Computed values

Task: estimate the r²SCAN ΔSCF on r²SCAN+rVV10 geometries result for a surface Al atom (bonded to 3 O, and to Cl of the adsorbate; 0.2 Å below the adsorbate-free surface's top heavy atom) beside reacted TiCl4 (split into Cl3Ti (on Al and O) and Cl (on Al)) on bare amorphous Al2O3 (coverage 0.90 per nm²) (remark: its lab check passed, but had no case like this; one small patch, and a learned potential made the glass; other products may be lower).
Answer: Al 2p3/2 core-level shift with respect to the substrate line 0.42 eV, initial-state contribution to the Al 2p3/2 core-level shift relative to the substrate peak 0.33 eV and core-hole screening contribution to the Al 2p3/2 BE shift relative to the substrate signal 0.09 eV

Task: estimate the PBEsol ΔSCF on r²SCAN+rVV10 geometries result for an Al atom (bonded to H and N, and to 2 Ru of the surface) of intact adsorbed AlH3(NMe3) on clean RuAl(110) (adsorption density 1.00 nm⁻²) (remark: its lab check passed, but had no case like this; partly dissociated, with a bond stretched by over 18%).
Answer: Al 2p3/2 core-level shift with respect to the substrate line 1.04 eV

Q: What does r²SCAN ΔSCF on r²SCAN+rVV10 geometries give for a surface Al atom (bonded to 3 N, and to N of the adsorbate; 0.1 Å below the adsorbate-free surface's top heavy atom) beside reacted SiMe3(NMe2) (split into C4H12NSi (on Al and N) and CH3 (on Al)) on clean AlN(101̄0) (adsorption density 1.08 nm⁻²) (remark: its lab check passed, but had no case like this; other products may be lower)?
A: The Al 2p3/2 core-level shift with respect to the substrate line is 0.10 eV, the initial-state contribution to the Al 2p3/2 core-level shift relative to the substrate peak is -0.03 eV and the core-hole screening contribution to the Al 2p3/2 BE shift relative to the substrate signal is 0.13 eV.

Task: estimate the r²SCAN ΔSCF on r²SCAN+rVV10 geometries result for a surface Al atom (bonded to 6 Ni and 2 Al, and to O of the adsorbate; 0.2 Å above the adsorbate-free surface's top heavy atom; one of 2 alike) beside intact adsorbed Ti(OMe)4 on clean NiAl(110) (adsorption density 1.08 nm⁻²) (remark: its lab check passed, but had no case like this).
Answer: Al 2p3/2 core-level shift with respect to the substrate line 0.45 eV, initial-state contribution to the Al 2p3/2 core-level shift relative to the substrate peak 0.46 eV and core-hole screening contribution to the Al 2p3/2 BE shift relative to the substrate signal -0.01 eV